DFT results

tetragonal LiMnNbO₄ (No. 95) by PBE => E_f -2.24 eV/atom
cubic lead titanate, Pm-3m starting model by PBE => E_f -2.27 eV/atom; vs experiment: PbTiO3 (macedonite, P4mm): formation enthalpy -1198.7 kJ/mol, or -2.4847 eV/atom (298.15 K)
orthorhombic ordered Sn₀.₂Si₀.₈C (No. 44) by r2SCAN => E_f -0.09 eV/atom
Al3Ga5O12 (P1) by MACE-MPA-0 (machine-learned potential) => E_f -2.36 eV/atom
cubic ordered CsBr₀.₇₅Cl₀.₂₅ (No. 229) by MACE-MPA-0 (machine-learned potential) => E_f -1.91 eV/atom
LiGaO2 (Pna21) by SevenNet-0 (machine-learned potential) => E_f -2.06 eV/atom
trigonal TiV₂MoN₄ (No. 164), ordered P3̄m1 structure with 9% unlike-atom pairs by PBEsol => E_f -1.25 eV/atom
LaCeRu2Sn2 (P-6m2) by PBEsol => E_f -0.39 eV/atom